DFT results

low-density a-InGaZnO4 (ρ = 5.24 g/cm³), Zn atom (bonded to 4 O; 3.60 Å from the defect) at an O vacancy holding two H (charge 0; as two H on metals; the missing O was bonded to 1 In, 1 Ga and 1 Zn; nearest metals Ga at 1.7 Å, Zn at 1.8 Å, In at 2.7 Å, Zn at 2.8 Å and In at 3.5 Å) by r2SCAN (remark: such values missed their lab check; a learned potential made the glass) => ⁶⁷Zn quadrupole coupling constant (C_Q) 40.2 MHz, electric-field-gradient (EFG) asymmetry η 0.56